compound; symmetry; system; theory; remark; result; experiment
gas-phase reaction SnCl3Br → SnCl2Br + Cl; -; -; r²SCAN-D4//PBE0-D3(BJ); -; bond dissociation enthalpy at 298 K 336.7 kJ/mol; -
hydroxylated (-111) surface of monoclinic HfO2 (2.3 μ1-OH and 2.3 bridging OH per nm²) with 3.1 HF per nm² adsorbed; -; removal of one surface atom as HfF4(g), cell area 1.31 nm²; HSE06//r²SCAN+rVV10; "not checked against measurements; an upper bound"; removal energy (at the easiest site found, with any ligands taken from the surface) 6.73 eV; -
amorphous In-Ga-Zn oxide (In:Ga:Zn = 2:1:2); -; "In atom (bonded to 6 O; 3.49 Å from the defect) at an O vacancy (charge +2; the missing O was bonded to 1 Ga and 3 Zn; nearest metals Ga at 2.1 Å, Zn at 2.2 Å, Zn at 2.3 Å, Zn at 2.7 Å and Zn at 3.2 Å)"; DFT-r2SCAN; "not checked against measurements; a learned potential made the glass; includes a lasting rearrangement of the glass; without the cell's charged background, about 0.2 eV higher per unit of positive charge; with the core hole its sign may differ"; "initial-state In 1s binding-energy shift (relative to its element's mean in the defect-free film) 0.15 eV; initial-state In 1s binding-energy shift (relative to the same atom without the defect) 0.04 eV"; -
gas-phase reaction FeCp(SiH3)(CO)2 → FeCp(CO)2 + SiH3; -; -; PBE0-D3(BJ); -; "Fe-Si distance to the leaving ligand in the reactant 2.282 Å; total Wiberg-Mayer bond order to the leaving ligand 0.63; relaxed force constant of the bond that breaks 158 N/m; Bader charge on the leaving ligand in the reactant 0.16 e; electronic dissociation energy to unrelaxed fragments 257 kJ/mol"; -
amorphous SiO2 surface with an OH density of 4.1 nm⁻²; -; "reaction O-H* + Hf(MeCp)2Me(OMe) → O-Hf(MeCp)2Me* + MeOH (Hf(MeCp)2Me(OMe) = methoxo(methyl)bis(methylcyclopentadienyl)hafnium) at a full inhibitor layer of butylphosphonic acid (bound by BuPO3H2 + OH* → PC4H10O3* + H2O; 3.4 per nm²), less one molecule per cell,, supercell area of 1.45 nm²"; HSE06-D3(BJ)//r²SCAN+rVV10; "not checked against measurements; a spectator ligand has slipped on or left its metal; from a constrained structure, not a true saddle; one patch of a glass that a learned potential made; the slab has a lower form"; "transition-state energy (relative to the separated reactants) 0.53 eV; activation barrier (from the adsorbed state) 1.52 eV; shift of the transition-state energy by the inhibitor (inhibited less uninhibited surface, each at its best site) 1.47 eV"; -
SiH2(NEt2)2 adsorbed on bare Ru(0001); -; non-dissociative adsorption, θ = 0.63 nm⁻²; r²SCAN+rVV10; at best metastable, as a reacted form is lower in r2SCAN+rVV10; "net Bader charge on the adsorbate 0.11 e; work function change on adsorption -1.00 eV"; -
loss of F⁻ from ZrHF2 on gas-phase electron attachment to leave neutral ZrHF; -; -; r²SCAN-D4//ωB97X-D3(BJ); not checked against measurements; thermochemical threshold energy at 0 K 3.60 eV; -
gas-phase VOCl fragmenting into VCl and atomic oxygen; -; -; PBE0-D3(BJ)//ωB97X-D3(BJ); not checked against measurements; bond dissociation energy at 0 K 6.21 eV; -
β-Si3N4(0001) slab whose surface carries 6.0 F atoms and 6.0 NH species per nm²; -; top Si atom (originally bonded to 3 N and 1 F) carrying 1 CH3 (the surface has 1 F fewer), cell area 1.50 nm²; r²SCAN+rVV10; -; "Bader charge of the Si atom 3.15 e; total Bader charge of the ligands -0.72 e; outward displacement of the Si atom 0.07 Å; length of the Si atom's shortest bond to the surface 1.71 Å; number of the Si atom's remaining bonds to the surface 3"; -
zinc-blende SiGe; F-43m; interstitial Mn, an ordered alloy, in its lowest form at each charge; DFT-r2SCAN; "the spin is unsure; not checked against measurements"; "relaxation volume (charge 0) 5.0 Å³; slope of the formation energy with tensile biaxial strain in the (001) plane (charge 0) -34 meV/%; slope of the formation energy with tensile strain under uniaxial stress along [110] (charge 0, minimum over orientations) -25 meV/%; slope of the formation energy with tensile strain under uniaxial stress along [110] (charge 0, maximum over orientations) -8 meV/%"; -
D0a AlCu3; -; -; optB88-vdW//rev-vdW-DF2; -; energy of formation -0.18 eV per atom; AlCu3 (phase not stated): formation enthalpy = -16.8 kcal/mol (298 K)
Mo(CO)3(ads) → Mo(CO)2(ads) + CO(ads) on Mo(110); -; -; harmonic transition-state theory on rev-vdW-DF2; this method missed its lab check on barriers; "log10 of the forward rate constant in s⁻¹ (200 °C) 8.8; log10 of the forward rate constant in s⁻¹ (300 °C) 9.6; log10 of the forward rate constant in s⁻¹ (400 °C) 10.2; log10 of the backward rate constant in s⁻¹ (300 °C, per site at unit coverages) 12.3"; -